DFT results

With r2SCAN+rVV10//rev-vdW-DF2, we obtain for O-precovered Ru(10-15) (8.9 O per nm²) with adsorbed H2 (slab cell with a surface area of 1.35 nm²) (remark: the same calculation in rev-vdW-DF2 missed its lab check on clean surfaces; the search may have missed a lower arrangement of the layer) an energy of adsorption (negative = exothermic) of -0.34 eV. With rev-vdW-DF2//r2SCAN+rVV10, we obtain for Si2Cl6 adsorbate on a bare α-Al2O3(0001) slab (undissociated, 0.73 molecules/nm²) (remark: not checked against measurements; at best metastable, as a reacted form is lower in r2SCAN+rVV10) an adsorption energy, defined as E(adsorbate/surface) − E(surface) − E(free adsorbate) of -0.85 eV. With optB88-vdW//rev-vdW-DF2, we obtain for CH3Cl* on Al-terminated Al3Ti(110) (remark: the same calculation in rev-vdW-DF2 missed its lab check) an energy of adsorption (negative = exothermic) of -0.35 eV and a formation energy referenced to gas-phase CH4, HCl and H2 of 0.47 eV. With RPA+rSE@PBEsol//r2SCAN+rVV10, we obtain for pyridine adsorbed on a free monolayer of MoS2 (undissociated, 0.72 molecules/nm²) (remark: not checked against measurements) an adsorption energy, defined as E(adsorbate/surface) − E(surface) − E(free adsorbate) of -0.45 eV.